[PBEsol] Nb2AlC (R-3m) (remark: without LO-TO splitting): highest phonon wavenumber at q = 0 (without LO–TO splitting) = 667 cm^-1
[r2SCAN] ordered Mg0.5Hg0.5SnAs1.5P0.5 (P1, #1), +1.5% biaxial strain in the (001) plane (remark: without LO-TO splitting): highest phonon wavenumber at q = 0 (without LO–TO splitting) = 334 cm^-1
[r2SCAN] NaTl4Br3I2 (C2/m) (remark: without LO-TO splitting): highest phonon wavenumber at q = 0 (without LO–TO splitting) = 174 cm^-1
[PBEsol] MgSe2 (Pnnm, #58), on the lattice of MgTe2 (remark: without LO-TO splitting): highest phonon wavenumber at q = 0 (without LO–TO splitting) = 235 cm^-1